Simulation summary

Calculations on diffusion of the pair of substitutional Ta and a vacancy on Si sites along the (112)[1-10] symmetric tilt grain boundary in C11b MoSi2 with RPBE (remark: not checked against measurements) yield a ΔE_seg (reference: same defect in bulk MoSi2, negative = segregation favored) of -2.55 eV.